At the ωB97M-V//ωB97X-D3(BJ) level, gaseous V(OMe) (name: methoxovanadium) shows a V 4s character of the added electron's orbital in the geometry-optimised anion of 77 %, a proportion of the additional electron's orbital in the relaxed negative ion not described by the free atoms' occupied shells of 18 % and an RMS radius of the excess-electron orbital in the relaxed anion of 2.7 Å. According to r²SCAN+rVV10, wurtzite-structure ZnO with 16.7% of its cation sites occupied by Mg ((0001) film at +1% biaxial strain, one quasi-random Zn40Mg8O48 cell) (remark: this method missed its lab check) has a high-frequency dielectric constant perpendicular to the c axis of 3.99 and a high-frequency dielectric constant parallel to the c axis of 4.03. At the TASK on r²SCAN geometries level, 4H-SiC (P63mc) with a substitutional Sb concentration of 1.3×10²¹/cm³ (2.78% of C lattice sites) (periodic array of neutral dopants, site beside 4 Si (hexagonal), at the undoped r2SCAN lattice, site symmetry 3m, no spin-orbit coupling) (remark: not checked against measurements; another form is close in energy, and other methods may prefer it) shows an E(lowest split CBM level, doped) − E$_{CBM}$(undoped) of -0.282 eV, a spectral weight (split conduction band edge, lowest level) of 76 %, an energy shift on doping of the second-lowest component of the split conduction band minimum of 0.041 eV and a spectral weight of the first excited sublevel of the split conduction band minimum (CBM) of 15 %. At the B2GP-PLYP-D3(BJ)//ωB97X-D3(BJ) level, the gas-phase dissociative ionization e⁻ + MoMeF → MoMe⁺ + F + 2 e⁻ (remark: not checked against measurements) shows a 0 K thermochemical threshold energy of 12.42 eV. According to ωB97M-V//r²SCAN+rVV10, the etch step (*N)SiF3 + CHF3(g) → *N(CHF2) + SiF4(g) (CHF3 breaking the last Si-N back bond; once the site has reacted with 2 HF) on (0001)-oriented β-Si$_{3}$N$_{4}$ with a mixed surface termination of F (6.0 per nm²) and NH (6.0 per nm²) (1.50 nm² cell) (remark: not checked against measurements; a better way to the gas may need less) has a desorption energy (E$_{des}$) of the gas-phase product of 0.33 eV. According to ωB97M-V//r²SCAN+rVV10, an inhibitor layer of tris(dimethylamino)(methyl)silane (bound by SiMe(NMe2)3 + H* → SiC5H15N2* + C2H7N) on amorphous Al$_{2}$O$_{3}$ surface bearing 7.2 OH groups per nm² (1.11 nm² cell) (remark: r2SCAN+rVV10 missed its lab check on layers' densities and losses; one patch of a glass that a learned potential made; the full layer is bonded otherwise than a lone molecule; the slab has a lower form) has a reaction energy per molecule for raising the grafting density from 0.9 to 1.8 nm⁻² of -1.45 eV and a reaction energy per molecule for raising the grafting density from 1.8 to 2.7 nm⁻² of -0.56 eV. According to r²SCAN-D4//ωB97X-D3(BJ), gaseous Nb(NtBu)(NEt2)2⁻ (singlet, anion of: (tert-butylimido)bis(diethylamido)niobium) has an electronic energy of the triplet state with respect to the singlet state of 0.17 eV. At the rev-vdW-DF2 on r²SCAN+rVV10 geometries level, the reaction Si-O + H2O → Si-OH + H-O of one molecule with one Si-O bond in amorphous SiOₓ with x = 1.75 (modelled as Si40O70) (at one 1.62 Å bond picked as typical, with the attacked Si bonded to 4 O, and the leaving O to 2 Si at an angle of 125° to the bond) (remark: not checked against measurements; the glass is a bond-switching model) shows a ΔE(free molecule + empty glass → pre-reaction complex) of -0.40 eV. According to ωB97M-V//ωB97X-D3(BJ), the gas-phase ion-pair formation e⁻ + SnMeF → SnMe⁺ + F⁻ + e⁻ (remark: not checked against measurements) has a 0 K thermochemical threshold energy of 8.47 eV. At the DFT (PBEsol) level, polar orthorhombic (Pca21) Hf0.5Zr0.5O2 with Pb on 9.38% of the cation sites and compensating vacancies on 4.69% of the O sites (stress-free, one quasi-random Zr15Hf14Pb3O61 cell, single domain, axis 1 the long one and 3 along the polarization as counted from fluorite) (remark: not checked against measurements) shows a piezo coefficient d33 of -3.1 pm/V, a piezo coefficient d31 of -2.4 pm/V, a piezo coefficient d32 of -6.5 pm/V, a piezo coefficient d15 of -4.5 pm/V, a piezo coefficient d24 of 8.7 pm/V and an effective piezoelectric coefficient d33,f of a clamped film along c of -5.67 pm/V. At the RPBE//rev-vdW-DF2 level, the reaction H$_{2}$O* + Cl* → HCl* + OH* on Rh(111) precovered with 6.0 Cl per nm² (1.01 nm² cell) (remark: the barrier may be too high, as the path starts above the reactants' lowest state; the clean surface's value is doubtful; the top lies below the separated reactants or products) shows a ΔE$_{TS}$ relative to the clean surface (gas-phase reference for both) of 0.38 eV. According to DFT (PBEsol), interstitial F at the basal ⟨a⟩ edge dislocation in Ru (space group P63/mmc) (Burgers vector 1/3⟨11-20⟩, line along ⟨1-100⟩, glide plane (0001), one defect per 9.3 Å of line) has a distance between F and its closest neighboring atom at the core of 2.11 Å, a Löwdin atomic charge of F at the dislocation core of -0.46 e, a distance r from the core center, most stable site of 1.8 Å and an excess Voronoi volume of its most stable site in the clean dislocation core of 5.2 %. At the HSE06 hybrid DFT level, Mg on Zr's site in monoclinic ZrO2 (space group P21/c) (charge -1, spin 1/2, about C1 symmetry, nucleus: O with 2 Zr at 1.97 to 2.09 Å and 1 Mg at 2.02 Å, 2.81 Å from the atom with the most spin) (remark: this charge is never the stable one) shows a ¹⁷O isotropic hyperfine coupling constant of -3.42 MHz, an A$_{dip}$(¹⁷O) (A∥ = A$_{iso}$ + 2A_dip) of -2.86 MHz, a ¹⁷O C$_{Q}$ of 0.76 MHz, a η$_{Q}$ of 0.61, a spin density integrated over the atom's Voronoi cell of 0.015 electrons and an integrated s spin density inside the atomic PAW sphere of 0.001 electrons. At the r2SCAN meta-GGA level, a Zn atom (bonded to 4 O; 3.23 Å from the defect) at an O vacancy holding one H (charge +1; as H on metal; the missing O was bonded to 1 In, 1 Ga and 1 Zn; nearest metals Ga at 1.6 Å, In at 2.1 Å, Zn at 2.4 Å, Zn at 3.2 Å and Zn at 3.3 Å) in non-crystalline In–Ga–Zn oxide with [In]:[Ga]:[Zn] = 1:1:2 (remark: not checked against measurements; a learned potential made the glass; without the cell's charged background, about 0.2 eV higher per unit of positive charge; with the core hole its sign may differ) shows a Zn 1s binding energy shift without final-state effects, relative to the Zn average in the defect-free film of 0.39 eV and an initial-state contribution to the Zn 1s binding energy shift, referenced to the same atom with no defect present of 0.16 eV. At the optB86b-vdW on r²SCAN geometries level, a neutral C vacancy in TaC (space group Fm-3m) (remark: not checked against measurements) shows a formation energy with μ$_{C}$ = μ$_{C}$(diamond) of 0.60 eV. At the B2GP-PLYP-D3(BJ)//ωB97X-D3(BJ) level, the gas-phase ion-pair formation e⁻ + GaMe2(NMe3) → GaMe2⁻ + NMe3⁺ + e⁻ (remark: not checked against measurements) shows a 0 K thermochemical threshold energy of 7.57 eV. According to RPBE//rev-vdW-DF2, the reaction Ir(acac)2* → Ir(CH3C(O)CHC(CH2)O)(acac)* + H* on Si-terminated IrSi(011) (axes b < a < c) (acac: acetylacetonate) (remark: this method puts whole depositions too far uphill) has a ΔE of reaction with adsorbates at infinite separation of 0.50 eV. According to transition-state theory on rev-vdW-DF2//r²SCAN+rVV10 (no better than guessing on published processes), the initial uptake of MoCl5 with no inhibitor on bare Mo(110) vs. amorphous Si$_{3}$N$_{4}$, NH$_{2}$ and NH densities 4.3 and 4.3 nm⁻² (precursor at 10 Pa) (remark: this method missed its lab check on sticking probabilities; first steps on ideal surfaces, not a film's selectivity; one patch of a glass that a learned potential made; the limits are for a further step that takes 1 s or no time; the slab has a lower form; this approach missed its lab check on selectivity; uptake on Mo(110) may be too high; uptake on Si3N4 may be too high) has a lower bound on log10(r$_{uptake}$ on Mo(110) / r$_{uptake}$ on Si$_{3}$N$_{4}$) at 550 °C of 0.4 and a log10(uptake rate on Mo(110) / uptake rate on Si$_{3}$N$_{4}$) at 550 °C, upper limit of 1.4. According to a collision-limit estimate on PBE0-D3(BJ), the gas-phase reaction [Mg(NH2)2]2 → 2 Mg(NH2)2 (remark: not checked against measurements) has an upper bound on log10(k∞/s⁻¹) at 200 °C of -9.6, an upper bound on log10(k∞/s⁻¹) at 300 °C of -4.6 and an upper bound on log10(k∞/s⁻¹) at 400 °C of -1.1. According to HSE06 ΔSCF, a Si atom (bonded to 1 O at 1.66 Å, 1 N at 1.70 Å and 2 Si at 2.35 to 2.37 Å; bonded to the added N; 2.7 Å into the Si from the interface) at a regular Si-Si bond with added NH (charge 0; 1.4 Å into the Si from the interface) in a stack of SiO$_{2}$ film on the Si(001) substrate in model 2 (remark: atoms' shifts narrowly missed their lab check; one small model of the interface; the frozen core made Si's shifts 12% too large in test molecules) has a Si 2p XPS chemical shift from the mean binding energy inside the defect-free silicon of 1.34 eV. At the DFT (PBEsol) level, a single CuInP$_{2}$S$_{6}$-type layer of CuInP$_{2}$S$_{6}$ (at +4% biaxial strain, in a form with no polar shift, on the polar form's lattice) (remark: not checked against measurements) shows a total energy referenced to the polar configuration of 354.17 meV per 10-atom cell. According to rev-vdW-DF2, the band of the Si-O stretch of OH bonded to Si (mixed with the bend of OH bonded to Si; motion of the slab's own bonds; 4 modes per cell) at the reacting site before the step O-H* + SiH2I2 → O-SiH2I* + HI on SiO$_{2}$(101) (α-cristobalite, 4.9 single silanols/nm²) (1.6 nm² cell) (remark: such values missed their lab check in r2SCAN+rVV10) has an intensity-weighted harmonic frequency ΣI_iω_i/ΣI_i of 893 cm⁻¹. According to rev-vdW-DF2, the band of the rock of CH3 bonded to Si (mixed with the antisymmetric Si-C stretch of CH3 bonded to Si; the 2nd highest in wavenumber of 3 such; 2 modes per cell) at the reacting site after the step O-H* + SiMe3(NMe2) → O-SiMe3* + HNMe2 on hydroxylated wurtzite ZnO(0001) slab carrying 5.6 bridging OH groups per square nanometer (1.1 nm² cell) (remark: such values missed their lab check in r2SCAN+rVV10; the slab has an unscreened polarization field; the product may have lower forms) has an intensity-weighted harmonic frequency ΣI_iω_i/ΣI_i of 728 cm⁻¹. At the HSE06 hybrid DFT level, the H interstitial at the a-SiO$_{2}$/a-InGaZnO$_{4}$ interface, structural model 2 (4.0 Å into the amorphous SiO2 from interface 2, bonded to 1 O at charge +1, bonded to 1 Si at charge -1) (remark: one site in one model; its depth differs with its charge) shows a net spin magnetic moment in charge state +1 of 0.00 μ_B, a shortest interatomic distance from the H atom to a bonded neighbour, O, charge state +1 of 0.965 Å and an IAO-based partial atomic charge on H at total charge +1 of 0.44 e.